PBEsol gives InPdTiZr (space group P4mm) a density of 8.266 g/cm³, a mean distance to the nearest neighbour of 2.817 Å, a lattice constant a of 3.011 Å, a lattice constant c of 7.985 Å and a mean distance from the Pd site to its 12 nearest neighbours of 2.872 Å.